Simulation summary

Q: What does r2SCAN give for CoGa2Al6 intermetallic (Immm, no. 71)?
A: The resistivity times mean free path along worst axis is 23.2 ×10⁻¹⁶ Ω m².

Q: What does r2SCAN give for HfPt8Cu2 (C2/m)?
A: The permittivity at 633 nm (ε1) is -12 and the permittivity at 633 nm (ε2) is 26.

Task: estimate the r2SCAN+rVV10 result for Sr3Au4Sb4 (strontium gold antimonide) (Immm, no. 71).
Answer: formation energy -0.73 eV/atom

Q: What does r2SCAN give for orthorhombic Cr3C2?
A: The states at the Fermi level per eV per atom of its element (Cr 3d) is 0.55 and the states at the Fermi level per eV per atom of its element (C 2p) is 0.072.